{"compound": "TlKCO₃", "space_group": "C2/c", "method": "r2SCAN+rVV10", "remark": "with most of the surface rearranged", "elongation ratio of the Wulff shape": 1, "flatness of the equilibrium crystal shape": 1.39, "Wulff area fraction of the main facet family [%]": 25, "area-weighted mean surface energy from the Wulff construction [J m-2]": 0.36, "formation energy of a 5 nm nanoparticle [eV per atom]": -1.544, "particle sphericity from the Wulff construction": 0.91}
{"compound": "Al₃AgTb", "space_group": "I4̄m2", "method": "r2SCAN+rVV10", "elongation ratio of the Wulff shape": 1, "flatness of the equilibrium crystal shape": 1.01, "Wulff area fraction of the main facet family [%]": 45, "area-weighted mean surface energy from the Wulff construction [J m-2]": 1.44, "formation energy of a 5 nm nanoparticle [eV per atom]": -0.168, "particle sphericity from the Wulff construction": 0.95}
{"compound": "CrB-type vanadium monoboride", "method": "r2SCAN", "elongation ratio of the Wulff shape": 1.05, "flatness of the equilibrium crystal shape": 1.03, "Wulff area fraction of the main facet family [%]": 53, "area-weighted mean surface energy from the Wulff construction [J m-2]": 3.77, "formation energy of a 5 nm nanoparticle [eV per atom]": -0.647, "particle sphericity from the Wulff construction": 0.93}
{"compound": "Cu₂ZrP₂", "space_group": "P3̄m1", "method": "r2SCAN", "elongation ratio of the Wulff shape": 1, "flatness of the equilibrium crystal shape": 1.14, "Wulff area fraction of the main facet family [%]": 81, "area-weighted mean surface energy from the Wulff construction [J m-2]": 0.745, "formation energy of a 5 nm nanoparticle [eV per atom]": -0.673, "particle sphericity from the Wulff construction": 0.84}
{"compound": "SnHg₂Se₄", "space_group": "I4̄", "method": "r2SCAN+rVV10", "elongation ratio of the Wulff shape": 1, "flatness of the equilibrium crystal shape": 1.26, "area-weighted mean surface energy from the Wulff construction [J m-2]": 0.46, "formation energy of a 5 nm nanoparticle [eV per atom]": -0.218, "particle sphericity from the Wulff construction": 0.94}
{"compound": "Bi₂CoDy₅", "space_group": "Pnma", "method": "r2SCAN+rVV10", "elongation ratio of the Wulff shape": 1.04, "flatness of the equilibrium crystal shape": 1.121, "Wulff area fraction of the main facet family [%]": 17, "area-weighted mean surface energy from the Wulff construction [J m-2]": 1.09, "particle sphericity from the Wulff construction": 0.95}
{"compound": "BiZr₃Te", "space_group": "P2₁/m", "method": "r2SCAN+rVV10", "elongation ratio of the Wulff shape": 1.16, "flatness of the equilibrium crystal shape": 1.267, "Wulff area fraction of the main facet family [%]": 28, "area-weighted mean surface energy from the Wulff construction [J m-2]": 1.16, "formation energy of a 5 nm nanoparticle [eV per atom]": -0.443, "particle sphericity from the Wulff construction": 0.91}
{"compound": "AgZr₂", "space_group": "I4/mmm", "method": "r2SCAN+rVV10", "elongation ratio of the Wulff shape": 1, "flatness of the equilibrium crystal shape": 1.18, "Wulff area fraction of the main facet family [%]": 38, "area-weighted mean surface energy from the Wulff construction [J m-2]": 1.90, "formation energy of a 5 nm nanoparticle [eV per atom]": 0.217, "particle sphericity from the Wulff construction": 0.96}
{"compound": "paramontroseite vanadium dioxide", "method": "r2SCAN", "elongation ratio of the Wulff shape": 1.11, "flatness of the equilibrium crystal shape": 1.05, "Wulff area fraction of the main facet family [%]": 45, "area-weighted mean surface energy from the Wulff construction [J m-2]": 0.545, "formation energy of a 5 nm nanoparticle [eV per atom]": -2.522, "particle sphericity from the Wulff construction": 0.91}
{"compound": "K₂GeAs₂", "space_group": "Ibam", "method": "r2SCAN+rVV10", "elongation ratio of the Wulff shape": 1.45, "flatness of the equilibrium crystal shape": 1.17, "Wulff area fraction of the main facet family [%]": 27, "area-weighted mean surface energy from the Wulff construction [J m-2]": 0.364, "formation energy of a 5 nm nanoparticle [eV per atom]": -0.423, "particle sphericity from the Wulff construction": 0.91}
{"compound": "silica", "space_group": "Ibam", "expt.": "SiO2 (phase not stated): mean surface energy 0.287 J/m² (surface free energy in vacuo)", "method": "r2SCAN", "remark": "with most of the surface rearranged", "elongation ratio of the Wulff shape": 1.042, "flatness of the equilibrium crystal shape": 1.25, "Wulff area fraction of the main facet family [%]": 32, "area-weighted mean surface energy from the Wulff construction [J m-2]": 1.71, "formation energy of a 5 nm nanoparticle [eV per atom]": -2.831}
{"compound": "PbZr₄C₂", "space_group": "Cmcm", "method": "r2SCAN", "elongation ratio of the Wulff shape": 1.04, "flatness of the equilibrium crystal shape": 1, "Wulff area fraction of the main facet family [%]": 47, "area-weighted mean surface energy from the Wulff construction [J m-2]": 1.586, "formation energy of a 5 nm nanoparticle [eV per atom]": -0.467, "particle sphericity from the Wulff construction": 0.90}
{"compound": "YCa₃", "space_group": "P4/nmm", "method": "r2SCAN+rVV10", "elongation ratio of the Wulff shape": 1, "flatness of the equilibrium crystal shape": 1.18, "Wulff area fraction of the main facet family [%]": 29, "area-weighted mean surface energy from the Wulff construction [J m-2]": 0.625, "formation energy of a 5 nm nanoparticle [eV per atom]": 0.239, "particle sphericity from the Wulff construction": 0.93}
{"compound": "TaTiRbO₅", "space_group": "Pnma", "method": "r2SCAN", "elongation ratio of the Wulff shape": 1.07, "flatness of the equilibrium crystal shape": 2.22, "Wulff area fraction of the main facet family [%]": 53, "area-weighted mean surface energy from the Wulff construction [J m-2]": 0.54, "formation energy of a 5 nm nanoparticle [eV per atom]": -2.984, "particle sphericity from the Wulff construction": 0.79}
{"compound": "W₃Y₂Ge₄", "space_group": "Pnma", "method": "r2SCAN", "elongation ratio of the Wulff shape": 1.08, "flatness of the equilibrium crystal shape": 1.01, "Wulff area fraction of the main facet family [%]": 24, "area-weighted mean surface energy from the Wulff construction [J m-2]": 1.48, "formation energy of a 5 nm nanoparticle [eV per atom]": -0.164, "particle sphericity from the Wulff construction": 0.94}
{"compound": "ZnNi₃GdB", "space_group": "P6/mmm", "method": "r2SCAN", "elongation ratio of the Wulff shape": 1, "flatness of the equilibrium crystal shape": 1.07, "Wulff area fraction of the main facet family [%]": 36, "area-weighted mean surface energy from the Wulff construction [J m-2]": 1.813, "formation energy of a 5 nm nanoparticle [eV per atom]": -0.314, "particle sphericity from the Wulff construction": 0.96}
{"compound": "Ru4Ir3", "space_group": "P63/m", "method": "r2SCAN", "elongation ratio of the Wulff shape": 1, "flatness of the equilibrium crystal shape": 1.05, "Wulff area fraction of the main facet family [%]": 44, "area-weighted mean surface energy from the Wulff construction [J m-2]": 3.02, "formation energy of a 5 nm nanoparticle [eV per atom]": 0.289, "particle sphericity from the Wulff construction": 0.95}
{"compound": "Cu3Nb2O8", "space_group": "P-1", "method": "r2SCAN", "elongation ratio of the Wulff shape": 1.14, "flatness of the equilibrium crystal shape": 1.34, "Wulff area fraction of the main facet family [%]": 13, "area-weighted mean surface energy from the Wulff construction [J m-2]": 0.882, "formation energy of a 5 nm nanoparticle [eV per atom]": -1.800, "particle sphericity from the Wulff construction": 0.91}
{"compound": "Nb3Se4", "space_group": "P63/m", "method": "r2SCAN", "elongation ratio of the Wulff shape": 1.27, "flatness of the equilibrium crystal shape": 1, "Wulff area fraction of the main facet family [%]": 59, "area-weighted mean surface energy from the Wulff construction [J m-2]": 0.67, "formation energy of a 5 nm nanoparticle [eV per atom]": -0.908, "particle sphericity from the Wulff construction": 0.92}
{"compound": "Co₃Ca₂O₈", "space_group": "C2/m", "method": "r2SCAN", "elongation ratio of the Wulff shape": 1.16, "flatness of the equilibrium crystal shape": 1.11, "Wulff area fraction of the main facet family [%]": 32, "area-weighted mean surface energy from the Wulff construction [J m-2]": 1.02, "formation energy of a 5 nm nanoparticle [eV per atom]": -1.758, "particle sphericity from the Wulff construction": 0.92}
{"compound": "CoUGe", "space_group": "Pnma", "method": "r2SCAN", "elongation ratio of the Wulff shape": 1.08, "flatness of the equilibrium crystal shape": 1.178, "Wulff area fraction of the main facet family [%]": 42, "area-weighted mean surface energy from the Wulff construction [J m-2]": 1.41, "formation energy of a 5 nm nanoparticle [eV per atom]": -0.206, "particle sphericity from the Wulff construction": 0.94}
{"compound": "ZnNiGd", "space_group": "P6̄2m", "method": "r2SCAN", "elongation ratio of the Wulff shape": 1, "flatness of the equilibrium crystal shape": 1.032, "Wulff area fraction of the main facet family [%]": 54, "area-weighted mean surface energy from the Wulff construction [J m-2]": 1.26, "formation energy of a 5 nm nanoparticle [eV per atom]": -0.207, "particle sphericity from the Wulff construction": 0.96}
{"compound": "BeSr₂O₃", "space_group": "Cmce", "method": "r2SCAN", "elongation ratio of the Wulff shape": 1.02, "flatness of the equilibrium crystal shape": 1.27, "Wulff area fraction of the main facet family [%]": 38, "area-weighted mean surface energy from the Wulff construction [J m-2]": 0.845, "formation energy of a 5 nm nanoparticle [eV per atom]": -2.873, "particle sphericity from the Wulff construction": 0.89}
{"compound": "In₃ZnBa₂", "space_group": "Cm", "method": "r2SCAN+rVV10", "elongation ratio of the Wulff shape": 1.32, "flatness of the equilibrium crystal shape": 1.03, "area-weighted mean surface energy from the Wulff construction [J m-2]": 0.67, "formation energy of a 5 nm nanoparticle [eV per atom]": -0.382, "particle sphericity from the Wulff construction": 0.90}